First-principles data

## NiPt$_4$Co$_4$(110) surface [I4/mmm, no. 139], 11.2 Å film
GAM results
density of states within about 0.2 eV of the Fermi level: 1.290 states/eV per atom
spin polarisation near the Fermi level: -77.80 %
largest spin moment on one atom: 2.141 μB

## Mn$_2$MgP$_2$O$_8$F$_2$ [P$\bar{1}$, no. 2]
DFT-LDA results
largest spin moment on one atom: 3.833 μB

## IrLa$_6$P$_2$Se$_3$ [P$\bar{1}$, no. 2], substitutional chlorine on the selenium site (Cl$_{\mathrm{Se}}$) (site 2 of 2), 1 in 9
r2SCAN meta-GGA results
lattice constant a: 4.258 Å
lattice constant b: 8.732 Å
lattice constant c: 9.603 Å
mean distance from the doped site to its 6 nearest neighbours: 3.183 Å
change in volume per atom: -0.247 %

## Y$_2$CaSe$_4$ [P2/m, no. 10], substitutional phosphorus on the selenium site (P$_{\mathrm{Se}}$) (5-fold site), 1 in 16
DFT-LDA results
remark: doubtful: it includes the strain energy of another functional's geometry
substitution energy: 2.6 eV

## Zn$_2$MgTe$_3$ [Cc, no. 9], substitutional iodine on the tellurium site (I$_{\mathrm{Te}}$) (site 3 of 3), 1 in 18
MS0 results
theoretical widest gap near the Fermi level: 1.896 eV
theoretical gap between filled and empty levels: 0.000 eV

## CdRb$_2$F$_2$Cl$_2$(100) surface [I4/mmm, no. 139], 4.6 Å film
HSE06 hybrid DFT results
electron affinity: 1.8 eV

## Al$_4$GaP$_2$As$_3$ [Cm, no. 8], substitutional indium on the aluminum site (In$_{\mathrm{Al}}$) (site 3 of 4), 1 in 12
HSE06 hybrid DFT results
theoretical widest gap near the Fermi level: 2.167 eV
theoretical gap between filled and empty levels: 2.167 eV

## TaNa$_3$S$_4$(100) surface [I$\bar{4}$2m, no. 121], 6.2 Å film
HSE06 hybrid DFT results
ionization potential: 6.0 eV

## Pd$_9$Nb$_2$Y [P4/mmm, no. 123], neutral niobium on the palladium site (Nb$_{\mathrm{Pd}}$) (site 3 of 4), 24-atom cell, from the pure elements
r2SCAN meta-GGA results
formation energy: 0.0 eV

## Fe$_3$As(111) surface [Pm$\bar{3}$m, no. 221], 8.3 Å film
MS-B86bl results
density of states within about 0.2 eV of the Fermi level: 0.762 states/eV per atom
spin polarisation near the Fermi level: -5.05 %
largest spin moment on one atom: 2.588 μB

## NiTa$_8$B$_6$ [Amm2, no. 38], close pair
r2SCAN meta-GGA results
density of states within about 0.4 eV of the Fermi level: 0.334 states/eV per atom
interaction energy of the pair (negative for attraction): -0.601 eV

## CuSr$_2$O$_2$Cl [R$\bar{3}$m, no. 166], substitutional nitrogen on the oxygen site (N$_{\mathrm{O}}$), 1 in 8
HSE06 hybrid DFT results
net spin moment of the cell: 1 μB
largest spin moment on one atom: 0.447 μB

## AlSr(11$\bar{2}$0) surface [R$\bar{3}$m, no. 166], 4.5 Å film
HSE06 hybrid DFT results
remark: doubtful: it includes the strain energy of another functional's geometry
surface energy: 0.7 J/m²

## NbTa$_3$Ti$_4$Te$_4$ [I4mm, no. 107]
MACE-MPA-0 (machine-learned potential) results
remark: doubtful: it includes the strain energy of another functional's geometry
formation energy: -0.4 eV per atom

## TaTi$_8$(100) surface [I4/mmm, no. 139], 8.7 Å film
HSE06 hybrid DFT results
theoretical band gap: 0.0 eV

## Bi$_6$Sn$_3$Ce$_2$La [C2/m, no. 12]
r2SCAN meta-GGA results
formation energy: -0.5 eV per atom